Computed values

Compound; Space group; Functional; Computed energy gap [eV]; measured
Rb5Hg2F12; C2/m; HSE06; 0.15; -
ice XI (dihydrogen monoxide); -; r2SCAN+rVV10; 6.05; H2O (ice, P63/mmc): optical gap 7.4 eV (ultraviolet absorption edge)
Y3Pt2Zn3; P-62m; r2SCAN; 0.00; -
AuTe2Se; C2/m; r2SCAN+rVV10; 0.00; -
Ce2S5; P42/nmc; HSE06; 0.00; -
La2CeCuS5; Cmc21; r2SCAN; 0.00; -
RbUSbO6; Imma; HSE06; 3.33; -
Co3GaC; Pm-3m; r2SCAN; 0.00; -
C5H6O4Zn; P2/c; r2SCAN+rVV10; 5.32; -
Rb2HgU3S8; Cm; r2SCAN+rVV10; 0.00; -
C3H7NS; P212121; HSE06; 3.80; -
NaTlGa2Cl8; R-3; HSE06; 6.21; -
Ti2PdGe2; P4/mbm; r2SCAN; 0.00; -
ordered Mg0.5Hg0.5S; I-42d; HSE06; 2.26; -
cubic NaTaO3; Pm-3m; HSE06; 3.76; NaTaO3 (perovskite, Pnma): band gap 4.0 eV (approximate)
MnFeRhSi; F-43m; HSE06; 0.00; -